Simulation summary

rev-vdW-DF2 gives the dissociation step Al(CH₃)(a) → Al(a) + CH₃(a) on ruthenium (0001) (remark: this method missed its lab check) an activation barrier relative to the adsorbed reactant of 0.79 eV. RPBE//rev-vdW-DF2 gives the dehydrogenation of Hacac* to acac* and H* over Mo(110) (Hacac: acetylacetone (enol), acac: acetylacetonate) an activation barrier relative to the adsorbed reactant of 0.50 eV and an energy of the activated complex relative to the reactant in the gas phase of -0.13 eV.